Computed values

We ran r2SCAN on Sr6(BP4O16)(PO4) (I-4c2) and found that its nearest-neighbour B–O distance is 1.46 angstrom, its nearest-neighbour P–O distance is 1.51 angstrom and its nearest-neighbour Sr–O distance is 2.43 angstrom.
When antiperovskite Sr3SnO (Pm-3m) is calculated with r2SCAN+rVV10, the nearest-neighbour Sr–O distance is 2.56 angstrom and the nearest-neighbour Sr–Sn distance is 3.62 angstrom.
We ran r2SCAN+U on GeV2O6 (P-1) and found that its nearest-neighbour V–O distance is 1.82 angstrom and its nearest-neighbour Ge–O distance is 1.88 angstrom.
We ran r2SCAN on Mg7SiN6 (Ibam) and found that its nearest-neighbour Si–N distance is 1.75 angstrom and its nearest-neighbour Mg–N distance is 2.07 angstrom.
When SrSeO3 (Pnma) is calculated with r2SCAN, the nearest-neighbour Se–O distance is 1.70 angstrom and the nearest-neighbour Sr–O distance is 2.64 angstrom.
When NaCl-type sodium bromide is calculated with r2SCAN+rVV10, the nearest-neighbour Na–Br distance is 2.95 angstrom.
When La3MoO7 (P212121) is calculated with r2SCAN+U, the nearest-neighbour Mo–O distance is 1.86 angstrom and the nearest-neighbour La–O distance is 2.33 angstrom.
We ran r2SCAN+U on Mg5CoO6 (C2/m) and found that its nearest-neighbour Mg–O distance is 2.08 angstrom and its nearest-neighbour Co–O distance is 2.13 angstrom.
When Cs2TlNbS4 (C2/m) is calculated with r2SCAN+rVV10, the nearest-neighbour Nb–S distance is 2.26 angstrom, the nearest-neighbour Tl–S distance is 2.99 angstrom and the nearest-neighbour Cs–S distance is 3.37 angstrom.
We ran r2SCAN+U on double perovskite Ca2CoWO6 and found that its nearest-neighbour W–O distance is 1.92 angstrom, its nearest-neighbour Co–O distance is 2.09 angstrom and its nearest-neighbour Ca–O distance is 2.32 angstrom.
When GaGeSe (R-3m) is calculated with r2SCAN+rVV10, the minimum Ge–Ge interatomic distance is 2.39 angstrom, the nearest-neighbour Ga–Ge distance is 2.42 angstrom and the nearest-neighbour Ga–Se distance is 2.49 angstrom.
We ran r2SCAN on Sn2P2S6 (Pc) and found that its nearest-neighbour P–S distance is 2.01 angstrom and its nearest-neighbour Sn–S distance is 2.67 angstrom.
When VN (vanadium nitride) (I41md) is calculated with r2SCAN, the nearest-neighbour V–N distance is 2.04 angstrom.
When cubic rubidium manganese trichloride is calculated with r2SCAN+U, the nearest-neighbour Mn–Cl distance is 2.54 angstrom and the nearest-neighbour Rb–Cl distance is 3.59 angstrom.
We ran r2SCAN on Ga5P3Se2S (Pmm2) and found that its nearest-neighbour Ga–S distance is 2.22 angstrom, its nearest-neighbour Ga–P distance is 2.35 angstrom and its nearest-neighbour Ga–Se distance is 2.42 angstrom.
When β-MoB2 (R-3m) is calculated with r2SCAN, the minimum B–B interatomic distance is 1.74 angstrom and the nearest-neighbour Mo–B distance is 2.21 angstrom.
When PuOF (P4/nmm) is calculated with r2SCAN, the nearest-neighbour Pu–O distance is 2.34 angstrom and the nearest-neighbour Pu–F distance is 2.57 angstrom.
When Bi4Ti3O12 (bismuth titanate) (I4/mmm) is calculated with r2SCAN, the nearest-neighbour Ti–O distance is 1.78 angstrom and the nearest-neighbour Bi–O distance is 2.29 angstrom.
When CdBeSe2 (Pna21) is calculated with r2SCAN, the nearest-neighbour Be–Se distance is 2.24 angstrom and the nearest-neighbour Cd–Se distance is 2.64 angstrom.
When BaAg4Te3 (P4/mmm) is calculated with r2SCAN+rVV10, the nearest-neighbour Ag–Te distance is 2.88 angstrom and the nearest-neighbour Ba–Te distance is 3.63 angstrom.
When Cu2HgSiTe2S2 (C2) is calculated with r2SCAN, the nearest-neighbour Si–S distance is 2.17 angstrom, the nearest-neighbour Cu–S distance is 2.30 angstrom, the nearest-neighbour Si–Te distance is 2.53 angstrom and the nearest-neighbour Hg–S distance is 2.65 angstrom.
We ran r2SCAN on ZnSiN2 (I-42d) and found that its nearest-neighbour Si–N distance is 1.75 angstrom and its nearest-neighbour Zn–N distance is 2.04 angstrom.
We ran r2SCAN+U on eldfellite-type NaV(SO4)2 and found that its nearest-neighbour S–O distance is 1.44 angstrom, its nearest-neighbour V–O distance is 2.00 angstrom and its nearest-neighbour Na–O distance is 2.38 angstrom.
We ran r2SCAN+rVV10 on KPt2Se3 (R-3m) and found that its nearest-neighbour Pt–Se distance is 2.45 angstrom and its nearest-neighbour K–Pt distance is 3.30 angstrom.